DFT (r2SCAN) predicts that an H-containing O vacancy near the interface of Al2O3 on an As-terminated In0.5Ga0.5As(001) surface (1.0 Å into amorphous Al2O3 from interface 1, the upper As-terminated In0.5Ga0.5As(001) face against Al2O3) (remark: one site in one model; shallow levels aren't counted) has a lowest-energy charge state over the entire In0.5Ga0.5As bandgap of 1 e.